{"compound": "dissociation of adsorbed CN into C and N adatoms on the Si-terminated CoSi2(111) surface", "method": "rev-vdW-DF2", "remark": "not checked against measurements; the surface itself rearranges", "reaction energy with each species adsorbed separately [eV]": 1.56}
{"compound": "SiH2CH3* → CH3* + SiH2* on Mo(110)", "method": "rev-vdW-DF2", "remark": "not checked against measurements", "reaction energy with each species adsorbed separately [eV]": -0.05}
{"compound": "fluorinated (-111) facet of m-HfO2 carrying 18.3 F per square nanometre", "system": "ligand transfer F* + BCl3 → Cl* + BFCl2, which hands Cl to a top Hf atom (originally bonded to 5 F and 3 O; already with 1 Cl in place of as many F), A = 1.31 nm² per surface cell", "method": "RPBE//r2SCAN+rVV10", "remark": "not checked against measurements; a surface atom is also pulled from its site; the starting surface has a lower form; the surface is metastable, as it has a lower form", "reaction energy at infinite separation of both reactants and products [eV]": -1.08, "energy of the adsorbed product state with respect to the separated reactants [eV]": -0.18, "E_des(product) [eV]": -0.90}
{"compound": "a-SiO2 (1 OH per 6 Si, Si36O75H6 supercell)", "system": "reaction Si-O + HCl → Si-Cl + H-O of one molecule with one Si-O bond, single typical site: bond length 1.6 Å, Si under attack with 4 O neighbors, departing O with 2 Si neighbors and a bond angle of 150°", "method": "r2SCAN+rVV10", "remark": "this method missed its lab check on reaction energies; the glass is a bond-switching model", "product-state energy with the free molecule plus empty glass as the zero of energy (negative = more stable) [eV]": 0.46}
{"compound": "*SiCl2F2 → *SiClF2 + *Cl on TaSi2(10-12) (Si-terminated)", "method": "rev-vdW-DF2", "remark": "not checked against measurements", "reaction energy with each species adsorbed separately [eV]": -0.93}
{"compound": "*CH2CHCH2O → *CH2CHCH2 + *O over Rh(111)", "method": "optB88-vdW//rev-vdW-DF2", "remark": "not checked against measurements", "reaction energy with each species adsorbed separately [eV]": -0.72}
{"compound": "bare Ru(0001)", "system": "reaction [C2H5S]* + Hf(NMe2)4 → NMe2* + [C2H5S]Hf(NMe2)3 (Hf(NMe2)4 = tetrakis(dimethylamido)hafnium) at a full inhibitor layer of diethyl sulfide (bound by Et2S → C2H5S* + C2H5*; 2.5 per nm²), 1.57 nm² cell", "method": "r2SCAN+rVV10", "remark": "not checked against measurements", "reaction energy including product desorption, relative to the separated reactants [eV]": 2.11}
{"compound": "the reaction Ti(cyclo[CCHCHCHCH])* → Ti* + cyclo[CCHCHCHCH]* on Si-terminated TiSi(210) (axes b < c < a)", "method": "optB88-vdW//rev-vdW-DF2", "remark": "this method puts whole depositions too far uphill", "reaction energy with each species adsorbed separately [eV]": 1.22}
{"compound": "surface reaction Mo(HI)(NH)I3(ads) → Mo(NH)I3(ads) + HI(ads) on Mo/N-terminated β-Mo2N(001)", "method": "rev-vdW-DF2", "remark": "this method puts whole depositions too far uphill; the program warned about an electronic state", "reaction energy with each species adsorbed separately [eV]": -0.46}
{"compound": "surface reaction CH3Br(ads) → CH3(ads) + Br(ads) on C49-TiSi2(021) with Si termination (lattice parameters a < c < b)", "method": "RPBE//rev-vdW-DF2", "remark": "not checked against measurements", "reaction energy with each species adsorbed separately [eV]": -1.96}
{"compound": "amorphous Al2O3 surface with an OH density of 7.2 nm⁻²", "system": "reaction O-H* + Mo(PhEt)2 → O-Mo(PhEt)(PhEt·H)* (Mo(PhEt)2 = bis(ethylbenzene)molybdenum) at a full inhibitor layer of acetic acid (bound by AcOH + OH* → C2H3O2* + H2O; 5.4 per nm²), slab cell with a surface area of 1.11 nm²", "method": "optB88-vdW//r2SCAN+rVV10", "remark": "not checked against measurements; a spectator ligand has slipped on or left its metal; one patch of a glass that a learned potential made; the reference layer relaxed to a lower form; the slab has a lower form", "ΔE_rxn (separated reactants → adsorbed products) [eV]": 1.98}
{"compound": "Si(100)-(2×1) slab fully Br-capped at the dimers, one Br per dimer atom", "system": "etch step (*Si)2(*SiBr)SiBr + H(g) → Si-H-Si, with the radical bridging the two atoms whose bond has parted (H• breaking the Si-Si dimer bond), A = 1.18 nm² per surface cell", "method": "rev-vdW-DF2//r2SCAN+rVV10", "remark": "not checked against measurements; the product isn't quite the equation's", "ΔE_rxn (separated reactants → product, most favourable site found) [eV]": -1.31}
{"compound": "elementary step CH3C(CH)OH* → CH3C(C)OH* + H* on the Ru/Si-terminated (110) surface of RuSi in the CsCl structure type", "method": "rev-vdW-DF2", "remark": "not checked against measurements", "reaction energy with each species adsorbed separately [eV]": -0.13}
{"compound": "TiN(100) (clean surface)", "system": "reaction Ru(EtCp)(dmpd) → Ru(EtCp)* + dmpd* (Ru(EtCp)(dmpd) = (2,4-dimethylpentadienyl)(ethylcyclopentadienyl)ruthenium) at a full inhibitor layer of acetic acid (bound by AcOH → C2H3O2* + ½ H2; 5.6 per nm²), less one molecule per cell,, slab cell with a surface area of 1.78 nm²", "method": "optB88-vdW//r2SCAN+rVV10", "remark": "not checked against measurements; a product has no bond to the surface, and might desorb", "ΔE_rxn (separated reactants → adsorbed products) [eV]": 0.18}
{"compound": "dissociation of SiCl3N(C(CH3)(NCH3))(CH3)* into SiCl2N(C(CH3)(NCH3))(CH3)* and Cl* on Si-terminated IrSi(011) (b < a < c setting)", "method": "optB88-vdW//rev-vdW-DF2", "remark": "not checked against measurements; a lower, chelated state may have been missed", "reaction energy with each species adsorbed separately [eV]": -1.93}
{"compound": "surface step AlH(CH3)2F* + TaF4* → Ta(CH3)F4* + AlH(CH3)F* on the aluminum-terminated (110) face of Al3Ta", "method": "RPBE//rev-vdW-DF2", "remark": "this method puts whole depositions too far uphill", "reaction energy with each species adsorbed separately [eV]": 0.31}
{"compound": "amorphous SiO2 surface with an OH density of 4.1 nm⁻²", "system": "reaction O-H* + Mo(NMe2)4 → O-Mo(NMe2)3* + HNMe2 (Mo(NMe2)4 = tetrakis(dimethylamido)molybdenum) at a full inhibitor layer of (dimethylamino)trimethylsilane (bound by SiMe3(NMe2) + H* → SiC3H9* + C2H7N; 2.8 per nm²), less one molecule per cell,, slab cell with a surface area of 1.45 nm²", "method": "HSE06-D3(BJ)//r2SCAN+rVV10", "remark": "not checked against measurements; one patch of a glass that a learned potential made; the slab has a lower form", "reaction energy including product desorption, relative to the separated reactants [eV]": -0.24}
{"compound": "Si3N4 in the amorphous state", "system": "reaction Si-N + NH3 → Si-NH2 + H-N of one molecule with one Si-N bond, attack at the Si of one SiN4 unit, 1.84 Å bond taken as typical, leaving N shared by 3 Si at 102° and 118° to this bond", "method": "r2SCAN+rVV10", "remark": "this method missed its lab check on reaction energies; a learned potential made the glass; other bonds change too", "product-state energy with the free molecule plus empty glass as the zero of energy (negative = more stable) [eV]": 1.43}
{"compound": "bare Cu(111)", "system": "reaction Hf(OtBu)4 → Hf(OtBu)3* + OtBu* (Hf(OtBu)4 = tetrakis(tert-butoxo)hafnium), 1.48 nm² cell", "method": "rev-vdW-DF2//r2SCAN+rVV10", "remark": "not checked against measurements", "E(adsorbed products) − E(separated reactants), with the surface annealed [eV]": -1.26}
{"compound": "NH3* + I* → NH2* + HI* over the Al-terminated γ-TiAl (110) surface", "method": "RPBE//rev-vdW-DF2", "remark": "not checked against measurements", "reaction energy with each species adsorbed separately [eV]": 1.15}
{"compound": "reaction Ir(acac)3* → Ir(CH3C(O)CC(CH3)O)(acac)2* + H* on Ir(111) precovered with 15.5 Si per nm²", "system": "1.61 nm² cell, acac: acetylacetonate", "method": "optB88-vdW//rev-vdW-DF2", "remark": "this method puts whole depositions too far uphill; an adsorbed state may be short-lived", "reaction energy with each species adsorbed separately [eV]": -1.61}
{"compound": "reaction Pt(CH3)(cod)* → Pt(CH3)* + cod* on Si-terminated PtSi(011) (axes b < a < c)", "system": "cod: 1,5-cyclooctadiene", "method": "optB88-vdW//rev-vdW-DF2", "remark": "this method puts whole depositions too far uphill", "reaction energy with each species adsorbed separately [eV]": -0.35}
{"compound": "α-AlF3(01-12) with a single AlF3 ad-unit", "system": "ligand transfer F* + SiCl4 → Cl* + SiFCl3, which hands Cl to the added Al atom (originally bonded to 5 F; already with 2 Cl in place of as many F), A = 1.92 nm² per surface cell", "method": "HSE06-D3(BJ)//r2SCAN+rVV10", "remark": "not checked against measurements; other bonds change too; the product has a lower form", "reaction energy at infinite separation of both reactants and products [eV]": 0.55, "E_des(product) [eV]": 1.24}
{"compound": "reaction CO* → C* + O* on Al-terminated θ-CuAl2(001) precovered with 10.9 O per nm²", "system": "lateral cell area: 1.46 nm²", "method": "optB88-vdW//rev-vdW-DF2", "remark": "not checked against measurements; the surface itself rearranges; the layer rearranges into a higher form than its reference, and a lower one may exist; an adsorbed state may be short-lived; the layer has a lower arrangement that the search missed; may include a further rebuilding of the surface", "reaction energy with each species adsorbed separately [eV]": -2.93}